Formula	Symmetry	Functional	Remark	Formation energy [eV/atom]	lab value
RuRh4	R-3m	HSE	doubtful: it includes the strain energy of another functional's geometry	0.0	-
Sc4RhGa3	P4/mmm	HSE	doubtful: it includes the strain energy of another functional's geometry	-0.8	-
CrB-type LaGa	Cmcm	PET-MAD-S 1.6 (machine-learned potential)	-	-0.7	-
Zn2GeSe4	I-42d	PET-OMAD-S (machine-learned potential)	-	-0.4	-
scheelite-type CsTcO4	I41/a	SOGGA	doubtful: it includes the strain energy of another functional's geometry	-1.8	-
Tl2GeF6 (thallium hexafluorogermanate)	Fm-3m	WC	doubtful: it includes the strain energy of another functional's geometry	-2.2	-
Mg7Sn	I4/mmm	GGA-PBEsol	-	-0.1	-
Mg2Cd2Se3Te	C2	r²SCAN	-	-1.0	-
chalcopyrite zinc tin arsenide	-	rev-vdW-DF2	-	-0.1	formation enthalpy -58.6 kJ/mol, or -0.152 eV/atom
Ti4CoGe3	I4/mcm	GGA-PBEsol	-	-0.7	-
RuTlF6	R-3m	optPBE-vdW	doubtful: it includes the strain energy of another functional's geometry	-2.0	-
Cs2AgAuF6	I4/mmm	SevenNet-l3i5+D3(BJ) (machine-learned potential)	-	-1.9	-